InGaZnO$_{4}$ in a low-density amorphous state at 4.75 g/cm³, O atom (bonded to 3 In; 3.89 Å from the defect) at interstitial H (charge -1; as a hydroxyl; nearest metals Ga at 2.4 Å, In at 2.5 Å, Zn at 2.7 Å, In at 2.9 Å and In at 3.0 Å)
functional: HSE06 on r2SCAN geometries
remark: such values missed their lab check; a learned potential made the glass; metals trap two of the electrons, and in HSE06 such forms are almost never as stable as charge +1
quadrupole coupling C_Q of ¹⁷O: 4.54 MHz